DFT results

Q: What does r2SCAN+rVV10//rev-vdW-DF2 give for scission of surface-bound CCHCO into surface-bound CHC and CO on Co(0001) (remark: not checked against measurements)?
A: The reaction energy for separately adsorbed reactants and products is -0.88 eV.